Calculated properties

Tl3TiOF5 [P1, No. 1], v_Tl⁰ (site 3 of 3), vs. pure elements, 30 atoms/cell / SCAN+rVV10 (remark: doubtful: it includes the strain energy of another functional's geometry) / formation energy: 2.96 eV
W3Mo3Cr2N8 [P3m1, No. 156], Sn_Mo (site 2 of 3), doped with 16.7% tin / HSE06 hybrid DFT / DOS within ~0.4 eV of E_F: 0.305 states/eV per atom
CaMgGe4O10 [Pmc21, No. 26] / r2SCAN meta-GGA (remark: doubtful) / harmonic mean of the directional hole effective masses: 2.249 m₀
SrFe2O6 [P-31m, No. 162] / TASK (remark: not the ground state; doubtful) / harmonic mean of the directional hole effective masses: 7.175 m₀
La2FeSnO6 [R-3, No. 148] / r2SCAN+rVV10 (remark: not the ground state) / net magnetization: 0.40 μB per atom
SrAu3 [R-3m, No. 166] / r2SCAN meta-GGA / calculated band gap E_g: 0.00 eV
Sn2Ge2SeTe3 [R3m, No. 160], v_Se⁰, vs. pure elements, 32 atoms/cell / r2SCAN meta-GGA / formation energy: 2.60 eV
TiPdSi [Pnma], Nb substituting for Ti, 1 in 8 / r2SCAN meta-GGA / lattice constant a: 6.344 angstrom / unit-cell edge length b: 3.774 angstrom / lattice parameter c: 7.387 angstrom / ⟨d_NN⟩ (dopant site, 15-fold coordination): 2.954 angstrom / volumetric strain based on volume per atom: 0.276 %
ullmannite-type IrSbSe [P213, No. 198] / r2SCAN meta-GGA / volume per atom: 20.1 Å³ per atom
CsH (caesium hydride) [P63/mmc, No. 194], (10-10) surface plane, 18.6 Å thick layer / r2SCAN meta-GGA / surface energy: 0.19 J/m2
NiIn2 [Fddd], (010) surface, 9.4 Å film / r2SCAN meta-GGA / DOS within ~0.2 eV of E_F: 0.449 states/eV per atom
Cs3BP2 [C2/c], (110) surface, 13.2 Å film / HSE06 hybrid DFT / calculated lowest direct bandgap: 1.811 eV
TaNi2P2, (11-20) film, thickness ≈ 15 Å, indices referred to the ordered cell, Co substituted for the outermost Ni / vdW-DF-C09 / net magnetization: 0.04 μB per atom
Mg2Y3Au3In [Amm2, No. 38] / DFT (PBEsol) / Debye temperature from elastic constants: 236.7 K
Mg3BeC4N8 [I222, No. 23] / PET-OMat-S (machine-learned potential) / polycrystalline transverse sound velocity: 3.121 km s⁻¹ / Debye temperature from elastic constants: 447.0 K
LaYInGa [F-43m, No. 216], (110) surface plane, 5.3 Å thick layer / optB88-vdW / calculated band gap E_g: 0.00 eV
CaRhGe2 [C2/m, No. 12], Cu_Rh, on 1 of 8 sublattice sites / rev-vdW-DF2 / DOS within ~0.4 eV of E_F: 0.471 states/eV per atom
CuSiAsS [R3m], (11-20) surface, 3.8 Å film / r2SCAN+SOC / calculated band gap E_g: 1.45 eV
YPd5Si [P4/mmm], Cu substituting for Pd (12-fold site), 1 in 20 / r2SCAN meta-GGA / energy of substitution: 1.20 eV
HfTaNb [P3m1], (11-20) surface, 4.7 Å film / PET-OMAD-S (machine-learned potential) / surface energy: 1.99 J/m2
LiCrSe2 [R-3m, No. 166], (11-20) surface plane, 11.0 Å thick layer / DFT (PBEsol) / workfunction: 4.61 eV
BaCu4P2 [R-3m, No. 166], Pb_Cu (6-fold site), on 1 of 16 sublattice sites / HSE03 / DOS within ~0.4 eV of E_F: 0.152 states/eV per atom
In2TaNbN4 [P-6m2], neutral In-on-Nb antisite, 32-atom cell, from the pure elements / r2SCAN meta-GGA / formation energy: 4.86 eV
CrPd2Au6 [C2/m, No. 12], (010) surface plane, 4.0 Å thick layer / DFT (PBEsol) (remark: not the ground state) / calculated band gap E_g: 0.00 eV
Li2BF5 [Fddd, No. 70], Si_B, on 1 of 4 sublattice sites / WC / net spin magnetic moment per cell: 1 μ_B / maximum site-projected spin moment: 0.613 μ_B
Y2CBr2 [R-3m, No. 166] / LDA (VWN) / calculated band gap E_g: 0.77 eV
Ag3Mn3VSe8 [R-3m], neutral Se vacancy (6-fold site), 30-atom cell / r2SCAN meta-GGA / average nearest-neighbor outward relaxation at the defect site: -0.027 angstrom / greatest distance moved by any host atom: 0.272 angstrom
Na10AsPO8Te2 [P-4m2] / MACE-MPA-0+D3(BJ) (machine-learned potential) / bulk elastic modulus: 34 GPa
Y5AgSe4 [C2/m] / DFT (PBEsol) / volume per atom: 23.4 Å³ per atom
ThIrSi3 [I4mm, No. 107], H_i⁰, 25 atoms/cell / TASK / DOS within ~0.4 eV of E_F: 0.310 states/eV per atom
NaAlSe2 [I4/mcm, No. 140], (100) surface plane, 3.8 Å thick layer / r2SCAN meta-GGA / E_vac − E_VBM: 6.18 eV
Ruddlesden-Popper Ba2ZrO4 [I4/mmm], C substituting for O (next to 2 Zr), 1 in 20 / HSE06 hybrid DFT (remark: doubtful: differences from other cells or methods may come from unequal k-meshes, smearings or other settings) / maximum site-projected spin moment: 1.165 μ_B